Formula, Symmetry, Method, Remark, Result
orthorhombic BaLaAuTe2S, No. 63, r²SCAN+rVV10, -, modulus of the lanthanum nuclear quadrupole coupling e²Qq/h 21.3 MHz; position of the highest-frequency peak in the lanthanum NQR spectrum 4.54 MHz; electric field gradient (EFG) V_zz at tellurium nuclei 27.9 ×10²¹ V/m²; η_Q(Te) 0.11; electric field gradient (EFG) V_zz at sulfur nuclei 8.36 ×10²¹ V/m²; η_Q(S) 0.77
triclinic C16H14N2S3, No. 2, r²SCAN+rVV10, -, shortest C–H bond length 1.08 Å; shortest C–N bond length 1.34 Å; shortest C–C distance 1.37 Å; shortest C–S bond length 1.71 Å
Ti2Nb6Sn, C2/m, r2SCAN meta-GGA, -, g(E_F) 1.03 per eV per atom
rhombohedral ordered Rh2As0.5P0.5, No. 166, r2SCAN meta-GGA, -, partial DOS of Rh 4d states at E_F per eV and Rh atom 0.36; partial DOS of As 4s states at E_F per eV and As atom 0.039; partial DOS of As 4p states at E_F per eV and As atom 0.13; partial DOS of P 3p states at E_F per eV and P atom 0.13
tetragonal Ta4Nb4Ru, No. 139, r2SCAN meta-GGA, -, "ε″ (interband, 0.5 eV) 112; ε″ (interband, 0.75 eV) 48; ε″ (interband, 1 eV) 31; ε″ (interband, 1.25 eV) 28; ε″ (interband, 1.5 eV) 25; ε″ (interband, 2 eV) 26"
tetragonal Mg2RhAu, No. 123, r2SCAN meta-GGA, "metallic, and in good metals electrons carry most of the heat", electron thermal conductivity k_e at 300 K (WF law) 120 W m⁻¹ K⁻¹; B/G ratio 2.08; P-wave velocity V_P 4.53 km/s; transverse wave speed c_T 2.45 km/s; mean sound velocity v_m 2.74 km/s; characteristic Debye temperature Θ 325 K; lower limit of lattice thermal conductivity 0.83 W m⁻¹ K⁻¹
orthorhombic Ti2Pd3Al, No. 65, r2SCAN meta-GGA, -, electric field gradient (EFG) V_zz at aluminum nuclei 0.55 ×10²¹ V/m²; η_Q(Al) 0.05; modulus of the aluminum nuclear quadrupole coupling e²Qq/h 1.96 MHz; position of the highest-frequency peak in the aluminum NQR spectrum 0.589 MHz
monoclinic SrY2RhO6, No. 14, r2SCAN meta-GGA, -, stiffness coefficient c11 230 GPa; stiffness coefficient c12 103 GPa; stiffness coefficient c13 78.2 GPa; stiffness coefficient c22 285 GPa; stiffness coefficient c23 72.4 GPa; stiffness coefficient c33 136 GPa
tetragonal Hf2TaGa2, No. 127, r2SCAN meta-GGA, -, g(E_F) 0.64 per eV per atom
orthorhombic PdSeS, No. 19, r²SCAN+rVV10 shifted to the HSE06 gap, -, refractive index along the a axis at 589 nm 5.12; refractive index at 589 nm for light polarized along b 4.79; refractive index n in the crystallographic c direction at λ = 589 nm 3.50
orthorhombic ZnBeSi2O6, No. 72, r2SCAN meta-GGA, -, E_above_hull 22 meV per atom; cohesive energy (E_coh) 5.90 eV per atom; ρ 3.08 g cm⁻³
orthorhombic Mg3In3Sn2, No. 47, r2SCAN meta-GGA, -, partial DOS of In 5s states at E_F per eV and In atom 0.16; partial DOS of In 5p states at E_F per eV and In atom 0.30; partial DOS of Sn 5s states at E_F per eV and Sn atom 0.077; partial DOS of Sn 5p states at E_F per eV and Sn atom 0.47
Pt9Zn2Sb, P4/mmm, r2SCAN meta-GGA, "metallic, and in good metals electrons carry most of the heat", B/G ratio 3.11; P-wave velocity V_P 4.23 km/s; transverse wave speed c_T 2.01 km/s; mean sound velocity v_m 2.26 km/s; characteristic Debye temperature Θ 271 K; lower limit of lattice thermal conductivity 0.74 W m⁻¹ K⁻¹
rhombohedral Rh4Zn3Sn, No. 166, r2SCAN meta-GGA, -, lightness (L*) 78; CIELAB a* -1; CIE b* 1; C* (CIELAB color) 2
Nd2NCl2F, Ibam, r2SCAN meta-GGA, -, number of electrons in occupied 5d states per Nd atom 1.5; VBM-referenced center of mass of the occupied Nd 5d partial DOS -2.87 eV; number of electrons in occupied 2p states per N atom 4.0; VBM-referenced center of mass of the occupied N 2p partial DOS -0.88 eV; number of electrons in occupied 3p states per Cl atom 5.5; VBM-referenced center of mass of the occupied Cl 3p partial DOS -3.41 eV
triclinic Ca2In5Sn5, No. 2, r2SCAN meta-GGA, -, "ε″ (interband, 3 eV) 9.8; ε″ (interband, 5 eV) 3.7"
rhombohedral Pt4B, No. 166, r2SCAN meta-GGA, -, partial DOS of Pt 5d states at E_F per eV and Pt atom 0.63; partial DOS of B 2p states at E_F per eV and B atom 0.12
α-germanium telluride, -, r²SCAN+rVV10, -, average Bader charge of Ge 0.39 e; average Bader charge of Te -0.39 e
orthorhombic CoPtB, No. 43, r2SCAN meta-GGA, -, density of states at the Fermi level with spin-orbit coupling 0.49 per eV per atom; binding energy per atom relative to free atoms (SOC included) 5.45 eV per atom
rhombohedral ScGaO3, No. 148, r2SCAN meta-GGA, -, stiffness coefficient c15 29.2 GPa
monoclinic ordered Hf2.5Zr0.5C2, No. 12, r2SCAN meta-GGA, -, stiffness coefficient c44 53.1 GPa; stiffness coefficient c55 97.2 GPa; stiffness coefficient c66 122 GPa; stiffness coefficient c15 -5.0 GPa; stiffness coefficient c25 0.1 GPa; stiffness coefficient c35 -5.7 GPa
rhombohedral Mg3CrTa3N8, No. 166, HSE06 hybrid DFT, -, computed minimum direct band gap 1.49 eV; computed fundamental gap including spin–orbit effects 1.45 eV
hexagonal GdCd2, No. 191, r2SCAN meta-GGA, -, cell volume per atom 24.6 Å³/atom
orthorhombic Sc2(TeO3)3 (scandium tellurite), No. 62, r2SCAN meta-GGA, -, electron effective mass m* 2.20 m_e